{"formula": "Sr3Co2O4Cl2", "sg": "I4/mmm", "xc": "DFT (r2SCAN)", "magnetic moment per atom [Bohr magnetons per atom]": 0.43}
{"formula": "(1 0 0) In₂GaAs₃ surface", "sg": "Cmc2₁", "case": "4.1 Å thick film", "xc": "DFT (r2SCAN)", "VBM depth below vacuum [eV]": 5.56}
{"formula": "(1 0 0) Ca₂AsH surface", "sg": "P4/nmm", "case": "8.7 Å thick film", "xc": "DFT (LDA)", "electron affinity χ [eV]": 2.04}
{"formula": "Pb₂CdSeTe₂", "sg": "C2/m", "case": "neutral Cd vacancy (next to 6 Te), periodic cell with 36 atoms", "xc": "r2SCAN+rVV10", "computed highest occupied to lowest unoccupied eigenvalue gap [eV]": 0.000}